Calculated properties

Within r²SCAN, a thin (0001)-oriented layer of Li (roughly 10 Å in thickness, outermost Li sites occupied by Au) is found to have a work function of 4.4 eV.